Computed values

PBEsol predicts that the (100) facet of Ga2GeMgN4 (space group I-42m) (9.2 Å thick film) has an EA of 5.86 eV.
HSE06 gives the (100) surface of RaI4 (space group P-1) (17.4 Å film) an EA of 3.80 eV.
PBEsol predicts that the (11-20) facet of CuGdO2 (space group R-3m) (3.6 Å thick film) has an EA of 2.59 eV.
r2SCAN predicts that a 2D slab of Bi2BrIO2 (space group P4mm) (1-layer) (remark: doubtful) has an EA of 4.86 eV.